Simulation summary

We ran PET-OMAD-S (machine-learned potential) on Ba2SnTiO6 (space group P4/mmm) (+0.8% biaxial strain in the (001) plane) and found that its average volume per atom is 13.4 Å3/atom.
When RuNiGe2 (space group P4/mmm) is calculated with WC, the softest optical mode frequency at q = 0 (negative if unstable) is 118.4 cm^-1.
We ran DFT (LDA) on ZrSiC2 (space group R3m) and found that its conduction-band effective mass is 0.48 m_0.
When WMoGeSi3 (space group Amm2) is calculated with DFT-PBEsol (remark: doubtful), the mean density of states in a window of roughly ±0.2 eV centred on E_F is 0.115 states/eV per atom.
We ran DFT-PBE on a freestanding sheet of TiSnS4 (remark: doubtful: the gap is so narrow that the bands may be crossed or inverted) and found that its calculated smallest valence-to-conduction band gap at the same k-point is 0.731 eV.
When Mg4ZrN4 (space group P-43m) (+0.5% biaxial strain in the (001) plane) is calculated with PET-OMAD-S (machine-learned potential), the E(ε) − E(0) is 0.535 meV/atom and the average in-plane normal stress (+ tensile, − compressive) is 1.295 GPa.
We ran DFT-PBE on NbTi3Si4 (space group Pmmm) (+0.75% biaxial strain in the (100) plane) and found that its average volume per atom is 15.1 Å3/atom.
We ran revPBE+D3(BJ) on Cs5SrCaP3 (space group I-4m2) (remark: doubtful: it includes the strain energy of another functional's geometry) and found that its enthalpy of formation is -0.37 eV/atom.
We ran Tersoff (force field) on 4H-Ge (+3.6% shear strain between [1-100] and [11-20]) (remark: without LO-TO splitting) and found that its ω_max(Γ) is 337 cm^-1. When unstrained Ge (diamond type, Fd-3m) is measured, the highest zone-centre phonon is 301 cm⁻¹ (Raman scattering).
When Zn2BiNbN4 (space group Pm) (+1.5% biaxial strain in the (010) plane, other dimensions held) is calculated with DFT-PBEsol, the ⟨d_NN⟩ is 2.017 Å, the shortest N nearest-neighbour distance is 1.811 Å and the maximum first-shell N–neighbour separation r_max is 2.357 Å.
When KAg2PS4 (space group I-42m) is calculated with MACE-MPA-0 (machine-learned potential) (remark: without LO-TO splitting), the ω_max(Γ) is 458 cm^-1.
We ran PBE+U on NaMoV5O15 (space group Cm) and found that its max. atomic spin moment m_s is 1.020 Bohr magnetons.
We ran DFT-PBE on ZrTi3O8 (space group C222) (+1.5% uniaxial strain along [010], other dimensions held) and found that its E(ε) − E(0) is 1.369 meV/atom and its uniaxial stress (tension positive) is 2.829 GPa.
We ran DFT-PBEsol on Sc4N3F3 (space group C2) (+2% uniaxial strain along [100], other dimensions held) and found that its calculated smallest valence-to-conduction band gap at the same k-point is 2.067 eV.
When Mo6TlTe8 (space group R-3) is calculated with vdW-DF-cx, the average volume per atom is 25.7 Å3/atom.
When WMoCu3Al3 (space group Pmm2) (-0.8% uniaxial strain along [100]) is calculated with DFT-PBE, the mean density of states in a window of roughly ±0.2 eV centred on E_F is 0.523 states/eV per atom, the E(ε) − E(0) is 0.263 meV/atom and the uniaxial stress (tension positive) is -0.683 GPa.
We ran PET-OMat-S (machine-learned potential) on Na3CuO2 (space group Ibam) (-2.4% biaxial strain in the (001) plane) and found that its average volume per atom is 13.6 Å3/atom.
We ran DFT-PBEsol on lonsdaleite Si (-1.5% biaxial strain in the (0001) plane) and found that its out-of-plane strain normal to (0001) is 0.579 %.
When Pb2ZrSnO6 (space group P4/mmm) is calculated with HSE06@PBE, the calculated bandgap is 3.53 eV.
When Mg3ZnTe4 (space group P-43m) is calculated with PET-OMat-S+D3(BJ) (machine-learned potential), the average volume per atom is 31.8 Å3/atom.
When SnPtS4 (space group P2/m) (-1% biaxial strain in the (100) plane) is calculated with GW (G₀W₀@PBE), the calculated bandgap is 1.67 eV.
We ran AM05 on InAuS3 (space group Cc) (+0.75% biaxial strain in the (001) plane) and found that its calculated bandgap is 1.12 eV.
We ran DFT (LDA) on AlBN2 (space group P-4m2) (-1.2% biaxial strain in the (001) plane) and found that its unit-cell edge length a is 2.743 Å, its unit cell dimension c is 4.134 Å, its volumetric mass density is 3.513 g/cm3, its ⟨d_NN⟩ is 1.671 Å, its shortest Al nearest-neighbour distance is 1.826 Å and its maximum first-shell Al–neighbour separation r_max is 1.826 Å.
We ran DFT-PBE on TaNb2VO10 (space group Pm) (remark: doubtful) and found that its conduction-band effective mass is 2.18 m_0.